In4Ag7AuBi2Sb2 [Cm]
functional: PBEsol
remark: doubtful: the cell and its end members may not have kept one structure
excess enthalpy over a mechanical mixture of Amm2 In2Au4BiSb and Amm2 In2Ag4BiSb: 0.615 meV per atom